First-principles data

When a (110)-oriented orthorhombic Y3InTe6 surface (Cmc21) is calculated with DFT-r2SCAN, the E_surf is 0.34 J/m^2.

When a (21-30)-oriented hexagonal V3CoBe3B2 surface (P-62m) (spin polarisation off) is calculated with DFT-r2SCAN, the E_surf is 3.21 J/m^2.

We ran DFT-r2SCAN on a (10-14)-oriented rhombohedral Na6LaSb3 surface (R-3m) and found that its E_surf is 0.40 J/m^2.

We ran DFT-r2SCAN on a (120)-oriented orthorhombic Pt2B surface (Pnnm) and found that its E_surf is 1.57 J/m^2.